DFT results

## cadmium chloride(001) in Pnnm, 3.9 Å thin film
r²SCAN results
⟨d<sub>NN</sub>⟩: 2.525 angstrom
film thickness (nucleus to nucleus): 2.519 angstrom
shortest interatomic distance d<sub>min</sub>: 2.525 angstrom

## CoNi<sub>2</sub>Si<sub>6</sub>(001) in Immm, 22.6 Å thin film
MACE-MPA-0 (machine-learned potential) results
E<sub>surf</sub>: 1.33 J m⁻²

## Mg<sub>5</sub>S<sub>4</sub>Te(100) in I-4m2, 6.2 Å thin film
PBEsol results
valence band maximum below the vacuum level: 5.00 eV

## PbSnSe<sub>2</sub>Te in R3m, atomically thin sheet, 2-layer-thick film
PBE results
remark: doubtful
work function φ: 5.89 eV